Relaxed structures from a DFT study of an adlayer of RhCp on Rh(100)

They can include metastable forms and reference structures, such as a clean host or a free molecule. Learned potentials proposed many of the starting structures, and made any amorphous part.

A slab (C30H30Rh131), relaxed in rev-vdW-DF2 with the first 75 atoms held:
191
Lattice="13.4753 0 0 0 13.4753 0 0 0 27.5" pbc="T T F"
Rh 0 0 6
Rh 2.695 0 6
Rh 5.39 0 6
Rh 8.085 0 6
Rh 10.78 0 6
Rh 0 2.695 6
Rh 2.695 2.695 6
Rh 5.39 2.695 6
Rh 8.085 2.695 6
Rh 10.78 2.695 6
Rh 0 5.39 6
Rh 2.695 5.39 6
Rh 5.39 5.39 6
Rh 8.085 5.39 6
Rh 10.78 5.39 6
Rh 0 8.085 6
Rh 2.695 8.085 6
Rh 5.39 8.085 6
Rh 8.085 8.085 6
Rh 10.78 8.085 6
Rh 0 10.78 6
Rh 2.695 10.78 6
Rh 5.39 10.78 6
Rh 8.085 10.78 6
Rh 10.78 10.78 6
Rh 1.348 1.348 7.906
Rh 4.043 1.348 7.906
Rh 6.738 1.348 7.906
Rh 9.433 1.348 7.906
Rh 12.128 1.348 7.906
Rh 1.348 4.043 7.906
Rh 4.043 4.043 7.906
Rh 6.738 4.043 7.906
Rh 9.433 4.043 7.906
Rh 12.128 4.043 7.906
Rh 1.348 6.738 7.906
Rh 4.043 6.738 7.906
Rh 6.738 6.738 7.906
Rh 9.433 6.738 7.906
Rh 12.128 6.738 7.906
Rh 1.348 9.433 7.906
Rh 4.043 9.433 7.906
Rh 6.738 9.433 7.906
Rh 9.433 9.433 7.906
Rh 12.128 9.433 7.906
Rh 1.348 12.128 7.906
Rh 4.043 12.128 7.906
Rh 6.738 12.128 7.906
Rh 9.433 12.128 7.906
Rh 12.128 12.128 7.906
Rh 0 0 9.811
Rh 2.695 0 9.811
Rh 5.39 0 9.811
Rh 8.085 0 9.811
Rh 10.78 0 9.811
Rh 0 2.695 9.811
Rh 2.695 2.695 9.811
Rh 5.39 2.695 9.811
Rh 8.085 2.695 9.811
Rh 10.78 2.695 9.811
Rh 0 5.39 9.811
Rh 2.695 5.39 9.811
Rh 5.39 5.39 9.811
Rh 8.085 5.39 9.811
Rh 10.78 5.39 9.811
Rh 0 8.085 9.811
Rh 2.695 8.085 9.811
Rh 5.39 8.085 9.811
Rh 8.085 8.085 9.811
Rh 10.78 8.085 9.811
Rh 0 10.78 9.811
Rh 2.695 10.78 9.811
Rh 5.39 10.78 9.811
Rh 8.085 10.78 9.811
Rh 10.78 10.78 9.811
Rh 1.35 1.347 11.729
Rh 4.037 1.341 11.747
Rh 9.424 1.348 11.738
Rh 12.125 1.343 11.727
Rh 6.733 1.351 11.733
Rh 1.35 4.027 11.737
Rh 4.043 4.044 11.703
Rh 12.121 4.04 11.711
Rh 9.434 4.062 11.734
Rh 1.341 6.732 11.725
Rh 4.042 6.746 11.731
Rh 6.746 6.728 11.739
Rh 9.417 6.739 11.727
Rh 12.137 6.748 11.704
Rh 4.054 9.422 11.743
Rh 9.434 9.445 11.735
Rh 12.14 9.451 11.726
Rh 1.337 12.132 11.728
Rh 4.039 12.112 11.706
Rh 6.733 12.139 11.73
Rh 9.418 12.128 11.706
Rh 12.129 12.122 11.716
Rh 6.755 4.04 11.755
Rh 1.342 9.422 11.75
Rh 6.739 9.431 11.752
Rh 10.78 2.716 13.537
Rh 2.701 5.376 13.534
Rh 5.358 5.356 13.53
Rh 10.808 8.115 13.484
Rh 10.774 0.05 13.573
Rh 2.702 2.698 13.608
Rh 5.372 2.696 13.59
Rh 8.1 2.685 13.6
Rh 13.453 2.68 13.569
Rh 10.799 5.387 13.562
Rh 13.438 5.377 13.556
Rh 2.702 8.076 13.584
Rh 5.366 8.098 13.628
Rh 0.008 10.774 13.586
Rh 2.683 10.811 13.56
Rh 5.379 10.809 13.597
Rh 8.063 10.79 13.569
Rh 0.016 13.46 13.572
Rh 2.693 13.467 13.608
Rh 5.374 13.458 13.597
Rh 8.062 13.471 13.586
Rh 8.076 5.402 13.68
Rh 0.058 8.014 13.733
Rh 8.062 8.04 13.716
Rh 10.773 10.882 13.665
Rh 6.743 1.348 15.356
Rh 1.287 1.352 15.365
Rh 12.063 9.329 15.447
Rh 9.397 9.438 15.45
Rh 3.948 9.516 15.365
C 10.822 11.963 15.523
H 10.867 13.106 15.484
C 13.263 5.738 15.61
Rh 10.274 6.934 15.639
C 7.141 7.48 15.556
H 6.043 7.702 15.559
C 7.51 6.035 15.654
C 0.312 7.118 15.747
H 6.673 5.32 15.787
H 1.399 7.247 15.82
H 0.488 4.918 15.855
C 11.984 11.337 16.222
C 9.621 11.44 16.228
H 12.972 11.8 16.195
H 8.672 11.97 16.171
C 11.97 5.697 16.345
C 7.938 8.253 16.546
C 8.618 5.974 16.635
H 11.546 4.745 16.672
C 12.924 7.846 16.698
H 3.396 12.023 16.655
H 12.925 3.157 16.835
H 1.493 10.102 16.796
C 3.564 10.986 16.937
H 12.414 0.521 16.981
C 0.187 2.382 17.021
H 4.773 2.744 17.041
C 2.553 9.966 17.005
C 13.392 0.982 17.092
C 5.669 2.137 17.143
C 7.013 2.628 17.145
H 7.304 3.671 17.078
H 8.929 5.042 17.114
C 11.835 6.921 17.091
H 7.451 9.049 17.121
C 1.591 2.576 17.218
H 2.112 3.531 17.213
C 8.803 7.275 17.212
C 4.827 10.376 17.239
H 4.886 0.024 17.254
C 1.152 0.302 17.338
C 7.098 0.325 17.327
C 5.726 0.711 17.251
C 7.901 1.507 17.251
H 8.988 1.549 17.274
C 3.199 8.733 17.348
C 10.033 10.538 17.259
C 11.496 10.478 17.258
H 5.79 10.882 17.25
C 2.186 1.29 17.418
H 2.714 7.77 17.483
H 13.409 8.431 17.49
C 4.595 8.989 17.494
H 1.279 12.707 17.474
H 7.46 12.785 17.451
H 3.23 1.103 17.635
H 5.349 8.249 17.75
H 11.383 6.984 18.084
H 12.075 10.135 18.116
H 9.426 10.234 18.114
H 9.272 7.467 18.179

A slab (C35H35Rh132), relaxed in rev-vdW-DF2 with the first 75 atoms held:
202
Lattice="13.4753 0 0 0 13.4753 0 0 0 27.5" pbc="T T F"
Rh 0 0 6
Rh 2.695 0 6
Rh 5.39 0 6
Rh 8.085 0 6
Rh 10.78 0 6
Rh 0 2.695 6
Rh 2.695 2.695 6
Rh 5.39 2.695 6
Rh 8.085 2.695 6
Rh 10.78 2.695 6
Rh 0 5.39 6
Rh 2.695 5.39 6
Rh 5.39 5.39 6
Rh 8.085 5.39 6
Rh 10.78 5.39 6
Rh 0 8.085 6
Rh 2.695 8.085 6
Rh 5.39 8.085 6
Rh 8.085 8.085 6
Rh 10.78 8.085 6
Rh 0 10.78 6
Rh 2.695 10.78 6
Rh 5.39 10.78 6
Rh 8.085 10.78 6
Rh 10.78 10.78 6
Rh 1.348 1.348 7.906
Rh 4.043 1.348 7.906
Rh 6.738 1.348 7.906
Rh 9.433 1.348 7.906
Rh 12.128 1.348 7.906
Rh 1.348 4.043 7.906
Rh 4.043 4.043 7.906
Rh 6.738 4.043 7.906
Rh 9.433 4.043 7.906
Rh 12.128 4.043 7.906
Rh 1.348 6.738 7.906
Rh 4.043 6.738 7.906
Rh 6.738 6.738 7.906
Rh 9.433 6.738 7.906
Rh 12.128 6.738 7.906
Rh 1.348 9.433 7.906
Rh 4.043 9.433 7.906
Rh 6.738 9.433 7.906
Rh 9.433 9.433 7.906
Rh 12.128 9.433 7.906
Rh 1.348 12.128 7.906
Rh 4.043 12.128 7.906
Rh 6.738 12.128 7.906
Rh 9.433 12.128 7.906
Rh 12.128 12.128 7.906
Rh 0 0 9.811
Rh 2.695 0 9.811
Rh 5.39 0 9.811
Rh 8.085 0 9.811
Rh 10.78 0 9.811
Rh 0 2.695 9.811
Rh 2.695 2.695 9.811
Rh 5.39 2.695 9.811
Rh 8.085 2.695 9.811
Rh 10.78 2.695 9.811
Rh 0 5.39 9.811
Rh 2.695 5.39 9.811
Rh 5.39 5.39 9.811
Rh 8.085 5.39 9.811
Rh 10.78 5.39 9.811
Rh 0 8.085 9.811
Rh 2.695 8.085 9.811
Rh 5.39 8.085 9.811
Rh 8.085 8.085 9.811
Rh 10.78 8.085 9.811
Rh 0 10.78 9.811
Rh 2.695 10.78 9.811
Rh 5.39 10.78 9.811
Rh 8.085 10.78 9.811
Rh 10.78 10.78 9.811
Rh 1.344 1.349 11.723
Rh 4.042 1.337 11.744
Rh 6.74 1.348 11.723
Rh 9.432 1.346 11.739
Rh 12.13 1.348 11.737
Rh 4.043 4.042 11.714
Rh 9.435 4.044 11.729
Rh 12.122 4.051 11.733
Rh 1.348 6.737 11.735
Rh 4.045 6.745 11.708
Rh 6.74 6.738 11.731
Rh 9.425 6.747 11.713
Rh 12.137 6.746 11.721
Rh 1.344 9.421 11.746
Rh 4.043 9.424 11.725
Rh 6.745 9.422 11.746
Rh 12.127 9.448 11.727
Rh 9.431 9.453 11.722
Rh 1.357 12.127 11.745
Rh 4.043 12.113 11.716
Rh 6.732 12.124 11.745
Rh 9.421 12.131 11.713
Rh 12.144 12.131 11.709
Rh 1.347 4.04 11.761
Rh 6.735 4.033 11.756
Rh 10.779 2.721 13.546
Rh 2.71 5.374 13.544
Rh 5.389 5.376 13.541
Rh 10.766 8.113 13.497
Rh 10.783 0.048 13.586
Rh 2.698 2.679 13.594
Rh 5.388 2.677 13.597
Rh 8.092 2.675 13.6
Rh 13.46 2.678 13.597
Rh 8.12 5.395 13.58
Rh 10.774 5.411 13.577
Rh 13.449 5.401 13.603
Rh 2.718 8.076 13.627
Rh 5.381 8.08 13.621
Rh 0.015 10.78 13.567
Rh 2.689 10.794 13.56
Rh 5.4 10.794 13.555
Rh 8.079 10.781 13.577
Rh 10.789 10.864 13.641
Rh 0.025 13.474 13.584
Rh 2.697 13.472 13.606
Rh 5.384 13.473 13.602
Rh 8.062 13.469 13.582
Rh 0.054 8.044 13.715
Rh 8.04 8.044 13.709
Rh 6.773 1.319 15.41
Rh 1.303 1.353 15.406
Rh 9.47 9.382 15.447
Rh 12.135 9.393 15.445
Rh 4.081 6.746 15.516
Rh 4.054 9.418 15.451
C 10.813 11.986 15.471
H 10.821 13.139 15.467
C 8.1 5.882 15.628
C 0.181 5.958 15.644
H 0.966 5.187 15.709
C 7.64 7.29 15.711
C 0.618 7.376 15.686
H 6.56 7.483 15.716
H 1.7 7.575 15.681
H 7.349 5.093 15.8
Rh 10.925 6.987 15.756
H 2.871 4.074 15.879
H 5.528 4.207 15.888
H 4.114 12.385 15.863
H 8.666 11.903 16.102
H 12.97 11.872 16.087
C 9.634 11.412 16.174
C 11.99 11.407 16.175
C 3.443 4.82 16.431
C 4.88 4.896 16.43
C 4.096 11.452 16.428
C 9.299 5.785 16.494
C 12.529 5.843 16.593
H 6.278 10.949 16.633
C 8.45 7.995 16.72
C 13.302 8.09 16.705
H 1.895 11.066 16.679
H 9.662 4.817 16.85
C 5.243 10.708 16.858
C 2.922 10.76 16.873
H 9.247 1.009 16.952
H 12.401 1.967 17.048
H 12.201 4.875 16.983
C 8.181 1.16 17.11
H 0.946 3.761 17.078
C 13.459 1.739 17.164
C 7.513 2.424 17.215
C 1.057 2.686 17.16
H 7.984 3.401 17.157
C 9.424 7.016 17.238
C 10.077 10.558 17.233
C 11.54 10.556 17.234
C 7.192 0.135 17.269
C 2.284 1.966 17.333
C 2.953 5.815 17.329
C 5.264 5.936 17.33
C 12.392 7.096 17.294
H 7.375 12.544 17.307
C 0.551 0.443 17.362
C 6.125 2.169 17.438
H 3.279 2.394 17.373
H 7.944 8.671 17.423
H 0.333 8.817 17.354
C 1.966 0.582 17.455
C 5.924 0.761 17.457
H 13.468 12.996 17.471
H 4.979 0.252 17.615
H 5.361 2.921 17.594
H 1.914 6.019 17.569
H 6.279 6.23 17.579
C 3.34 9.593 17.571
C 4.783 9.562 17.562
H 2.673 13.249 17.613
C 4.074 6.5 17.867
H 5.423 8.816 18.023
H 2.675 8.872 18.038
H 12.134 10.243 18.093
H 9.481 10.255 18.095
H 9.836 7.092 18.248
H 11.968 7.208 18.295
H 4.029 7.284 18.615

A slab (C35H35Rh132), relaxed in rev-vdW-DF2 with the first 75 atoms held:
202
Lattice="13.4753 0 0 0 13.4753 0 0 0 27.5" pbc="T T F"
Rh 0 0 6
Rh 2.695 0 6
Rh 5.39 0 6
Rh 8.085 0 6
Rh 10.78 0 6
Rh 0 2.695 6
Rh 2.695 2.695 6
Rh 5.39 2.695 6
Rh 8.085 2.695 6
Rh 10.78 2.695 6
Rh 0 5.39 6
Rh 2.695 5.39 6
Rh 5.39 5.39 6
Rh 8.085 5.39 6
Rh 10.78 5.39 6
Rh 0 8.085 6
Rh 2.695 8.085 6
Rh 5.39 8.085 6
Rh 8.085 8.085 6
Rh 10.78 8.085 6
Rh 0 10.78 6
Rh 2.695 10.78 6
Rh 5.39 10.78 6
Rh 8.085 10.78 6
Rh 10.78 10.78 6
Rh 1.348 1.348 7.906
Rh 4.043 1.348 7.906
Rh 6.738 1.348 7.906
Rh 9.433 1.348 7.906
Rh 12.128 1.348 7.906
Rh 1.348 4.043 7.906
Rh 4.043 4.043 7.906
Rh 6.738 4.043 7.906
Rh 9.433 4.043 7.906
Rh 12.128 4.043 7.906
Rh 1.348 6.738 7.906
Rh 4.043 6.738 7.906
Rh 6.738 6.738 7.906
Rh 9.433 6.738 7.906
Rh 12.128 6.738 7.906
Rh 1.348 9.433 7.906
Rh 4.043 9.433 7.906
Rh 6.738 9.433 7.906
Rh 9.433 9.433 7.906
Rh 12.128 9.433 7.906
Rh 1.348 12.128 7.906
Rh 4.043 12.128 7.906
Rh 6.738 12.128 7.906
Rh 9.433 12.128 7.906
Rh 12.128 12.128 7.906
Rh 0 0 9.811
Rh 2.695 0 9.811
Rh 5.39 0 9.811
Rh 8.085 0 9.811
Rh 10.78 0 9.811
Rh 0 2.695 9.811
Rh 2.695 2.695 9.811
Rh 5.39 2.695 9.811
Rh 8.085 2.695 9.811
Rh 10.78 2.695 9.811
Rh 0 5.39 9.811
Rh 2.695 5.39 9.811
Rh 5.39 5.39 9.811
Rh 8.085 5.39 9.811
Rh 10.78 5.39 9.811
Rh 0 8.085 9.811
Rh 2.695 8.085 9.811
Rh 5.39 8.085 9.811
Rh 8.085 8.085 9.811
Rh 10.78 8.085 9.811
Rh 0 10.78 9.811
Rh 2.695 10.78 9.811
Rh 5.39 10.78 9.811
Rh 8.085 10.78 9.811
Rh 10.78 10.78 9.811
Rh 4.033 1.349 11.742
Rh 9.426 1.347 11.728
Rh 12.123 1.331 11.739
Rh 1.342 1.35 11.728
Rh 6.733 1.353 11.708
Rh 6.734 4.041 11.743
Rh 4.044 4.053 11.71
Rh 9.435 4.055 11.732
Rh 12.12 4.054 11.729
Rh 6.73 6.731 11.704
Rh 9.453 6.737 11.706
Rh 12.132 6.727 11.727
Rh 4.028 6.756 11.732
Rh 1.356 9.443 11.742
Rh 4.023 9.412 11.744
Rh 6.728 9.427 11.72
Rh 12.126 9.428 11.731
Rh 9.437 9.451 11.706
Rh 4.043 12.118 11.712
Rh 6.738 12.129 11.74
Rh 9.433 12.122 11.726
Rh 12.129 12.108 11.724
Rh 1.349 4.049 11.754
Rh 1.345 6.742 11.761
Rh 1.36 12.129 11.756
Rh 10.78 2.685 13.53
Rh 5.397 5.378 13.534
Rh 8.05 8.087 13.533
Rh 10.798 8.085 13.526
Rh 5.402 10.799 13.532
Rh 2.702 0.009 13.616
Rh 5.385 0.019 13.585
Rh 8.054 0.017 13.565
Rh 10.786 0.022 13.579
Rh 2.697 2.692 13.603
Rh 5.388 2.691 13.59
Rh 8.079 2.692 13.575
Rh 13.465 2.704 13.587
Rh 2.714 5.362 13.565
Rh 13.452 5.357 13.58
Rh 8.106 5.457 13.566
Rh 5.425 8.069 13.625
Rh 0 10.81 13.575
Rh 2.716 10.812 13.578
Rh 8.059 10.772 13.558
Rh 0.01 13.47 13.581
Rh 10.738 5.324 13.717
Rh 13.447 8.104 13.673
Rh 10.781 10.812 13.711
Rh 2.709 8.103 13.76
Rh 1.282 1.348 15.378
Rh 6.798 1.367 15.406
C 1.154 8.022 15.396
Rh 9.408 9.174 15.363
Rh 4.209 6.739 15.535
Rh 11.985 6.832 15.492
H 2.376 7.938 15.506
Rh 4.318 9.415 15.536
C 10.532 11.924 15.516
H 10.428 13.061 15.452
C 8.659 5.908 15.597
Rh 12.132 9.496 15.596
H 9.592 3.881 15.697
C 9.793 4.96 15.697
H 5.301 12.258 15.717
H 8.326 11.709 15.844
H 3.474 3.866 15.923
H 6.055 4.492 15.928
H 7.663 5.544 15.887
H 1.03 5.825 15.882
C 0.581 6.807 16.046
C 9.302 11.25 16.024
C 0.698 9.169 16.228
H 1.245 10.11 16.234
C 9.068 7.165 16.309
C 4.985 11.399 16.314
C 5.293 5.068 16.447
C 11.631 11.445 16.39
C 3.902 4.71 16.465
H 2.792 11.778 16.533
H 12.545 12.016 16.521
C 10.76 5.512 16.645
H 6.895 10.254 16.654
H 12.255 0.793 16.796
C 3.651 11.163 16.791
H 8.286 7.642 16.924
C 5.835 10.383 16.856
C 13.285 1.069 17.008
H 9.285 1.397 16.974
H 13.207 3.314 16.963
C 10.333 6.841 16.979
C 8.206 1.413 17.117
C 0.312 2.405 17.108
H 7.736 3.61 17.111
C 9.644 10.412 17.143
C 0.906 0.17 17.23
C 7.382 2.585 17.18
C 13.304 7.205 17.197
C 7.358 0.275 17.304
H 11.402 4.878 17.263
C 3.23 5.605 17.35
C 5.465 6.214 17.286
C 13.38 8.66 17.297
C 11.08 10.531 17.343
H 0.855 12.56 17.25
C 6.031 2.161 17.396
C 1.708 2.329 17.395
H 7.679 12.717 17.363
C 6.021 0.742 17.47
C 2.08 0.954 17.46
H 5.164 2.805 17.499
H 6.407 6.713 17.5
H 5.151 0.115 17.637
H 2.371 3.169 17.562
H 2.176 5.597 17.607
C 3.679 10.014 17.635
H 3.074 0.573 17.67
C 5.032 9.536 17.669
C 4.178 6.536 17.837
H 10.668 7.401 17.854
H 8.965 10.086 17.934
H 13.039 6.561 18.038
H 13.182 9.192 18.227
H 2.828 9.58 18.155
H 5.412 8.706 18.253
H 11.549 10.254 18.284
H 3.95 7.325 18.546

A slab (C35H35Rh132), relaxed in rev-vdW-DF2 with the first 75 atoms held:
202
Lattice="13.4753 0 0 0 13.4753 0 0 0 27.5" pbc="T T F"
Rh 0 0 6
Rh 2.695 0 6
Rh 5.39 0 6
Rh 8.085 0 6
Rh 10.78 0 6
Rh 0 2.695 6
Rh 2.695 2.695 6
Rh 5.39 2.695 6
Rh 8.085 2.695 6
Rh 10.78 2.695 6
Rh 0 5.39 6
Rh 2.695 5.39 6
Rh 5.39 5.39 6
Rh 8.085 5.39 6
Rh 10.78 5.39 6
Rh 0 8.085 6
Rh 2.695 8.085 6
Rh 5.39 8.085 6
Rh 8.085 8.085 6
Rh 10.78 8.085 6
Rh 0 10.78 6
Rh 2.695 10.78 6
Rh 5.39 10.78 6
Rh 8.085 10.78 6
Rh 10.78 10.78 6
Rh 1.348 1.348 7.906
Rh 4.043 1.348 7.906
Rh 6.738 1.348 7.906
Rh 9.433 1.348 7.906
Rh 12.128 1.348 7.906
Rh 1.348 4.043 7.906
Rh 4.043 4.043 7.906
Rh 6.738 4.043 7.906
Rh 9.433 4.043 7.906
Rh 12.128 4.043 7.906
Rh 1.348 6.738 7.906
Rh 4.043 6.738 7.906
Rh 6.738 6.738 7.906
Rh 9.433 6.738 7.906
Rh 12.128 6.738 7.906
Rh 1.348 9.433 7.906
Rh 4.043 9.433 7.906
Rh 6.738 9.433 7.906
Rh 9.433 9.433 7.906
Rh 12.128 9.433 7.906
Rh 1.348 12.128 7.906
Rh 4.043 12.128 7.906
Rh 6.738 12.128 7.906
Rh 9.433 12.128 7.906
Rh 12.128 12.128 7.906
Rh 0 0 9.811
Rh 2.695 0 9.811
Rh 5.39 0 9.811
Rh 8.085 0 9.811
Rh 10.78 0 9.811
Rh 0 2.695 9.811
Rh 2.695 2.695 9.811
Rh 5.39 2.695 9.811
Rh 8.085 2.695 9.811
Rh 10.78 2.695 9.811
Rh 0 5.39 9.811
Rh 2.695 5.39 9.811
Rh 5.39 5.39 9.811
Rh 8.085 5.39 9.811
Rh 10.78 5.39 9.811
Rh 0 8.085 9.811
Rh 2.695 8.085 9.811
Rh 5.39 8.085 9.811
Rh 8.085 8.085 9.811
Rh 10.78 8.085 9.811
Rh 0 10.78 9.811
Rh 2.695 10.78 9.811
Rh 5.39 10.78 9.811
Rh 8.085 10.78 9.811
Rh 10.78 10.78 9.811
Rh 1.344 1.348 11.723
Rh 4.042 1.337 11.744
Rh 6.741 1.349 11.723
Rh 9.432 1.346 11.739
Rh 12.13 1.348 11.738
Rh 4.042 4.041 11.714
Rh 9.435 4.045 11.731
Rh 12.122 4.05 11.733
Rh 1.348 6.737 11.734
Rh 4.045 6.744 11.708
Rh 6.74 6.737 11.732
Rh 9.425 6.747 11.715
Rh 12.136 6.746 11.72
Rh 1.343 9.422 11.746
Rh 4.043 9.424 11.724
Rh 6.745 9.421 11.746
Rh 12.127 9.448 11.726
Rh 9.431 9.452 11.723
Rh 1.356 12.126 11.745
Rh 4.043 12.112 11.715
Rh 6.732 12.124 11.745
Rh 9.42 12.131 11.713
Rh 12.144 12.131 11.709
Rh 1.347 4.038 11.759
Rh 6.735 4.034 11.757
Rh 10.779 2.721 13.547
Rh 2.707 5.374 13.542
Rh 5.387 5.375 13.541
Rh 10.77 8.113 13.497
Rh 10.782 0.048 13.586
Rh 2.698 2.678 13.593
Rh 5.388 2.677 13.597
Rh 8.093 2.676 13.601
Rh 13.462 2.676 13.599
Rh 8.119 5.395 13.588
Rh 10.776 5.412 13.579
Rh 13.448 5.4 13.597
Rh 2.716 8.078 13.626
Rh 5.379 8.078 13.621
Rh 0.014 10.78 13.569
Rh 2.689 10.794 13.561
Rh 5.4 10.794 13.554
Rh 8.078 10.78 13.576
Rh 10.787 10.864 13.641
Rh 0.025 13.473 13.584
Rh 2.699 13.47 13.605
Rh 5.384 13.473 13.601
Rh 8.062 13.469 13.581
Rh 0.053 8.044 13.713
Rh 8.038 8.044 13.713
Rh 1.31 1.347 15.406
Rh 6.774 1.319 15.409
Rh 9.463 9.386 15.448
Rh 12.129 9.389 15.445
Rh 4.063 6.746 15.515
Rh 4.058 9.416 15.451
C 10.808 11.986 15.471
H 10.818 13.138 15.466
C 0.149 5.947 15.639
C 8.072 5.889 15.638
H 0.929 5.172 15.715
C 7.611 7.299 15.709
C 0.59 7.363 15.69
H 6.53 7.488 15.711
H 1.673 7.561 15.687
H 7.319 5.1 15.802
Rh 10.88 6.991 15.761
H 2.828 4.083 15.867
H 5.487 4.195 15.88
H 4.19 12.379 15.867
H 8.662 11.908 16.107
H 12.964 11.871 16.084
C 9.628 11.415 16.177
C 11.984 11.406 16.173
C 3.406 4.824 16.42
C 4.844 4.887 16.423
C 4.149 11.446 16.43
C 9.261 5.799 16.517
C 12.487 5.832 16.577
H 6.317 10.886 16.635
C 8.415 8.012 16.717
C 13.272 8.073 16.709
H 1.938 11.112 16.677
H 9.247 0.95 16.939
H 9.625 4.835 16.882
C 5.276 10.674 16.861
C 2.957 10.781 16.872
H 12.155 4.862 16.958
C 8.186 1.126 17.102
H 12.409 1.882 17.074
H 0.9 3.735 17.096
C 13.474 1.683 17.178
C 7.55 2.405 17.212
C 1.044 2.662 17.171
H 8.042 3.371 17.151
C 10.072 10.56 17.234
C 11.535 10.555 17.233
C 7.174 0.124 17.264
C 2.293 1.978 17.329
C 2.921 5.818 17.322
C 5.233 5.922 17.328
C 9.382 7.036 17.251
C 12.353 7.08 17.288
H 7.329 12.529 17.296
C 0.607 0.403 17.361
C 2.017 0.585 17.444
C 6.157 2.183 17.443
H 3.276 2.434 17.365
H 7.906 8.697 17.409
H 0.303 8.793 17.367
C 5.922 0.781 17.46
H 0.079 12.938 17.47
H 4.966 0.294 17.625
H 5.411 2.953 17.605
H 1.883 6.027 17.562
H 6.25 6.209 17.58
C 4.787 9.538 17.563
C 3.345 9.603 17.569
H 2.748 13.272 17.589
C 4.045 6.492 17.865
H 5.409 8.779 18.025
H 2.663 8.897 18.034
H 12.13 10.243 18.093
H 9.477 10.256 18.096
H 9.797 7.125 18.259
H 11.933 7.184 18.291
H 4.003 7.275 18.615
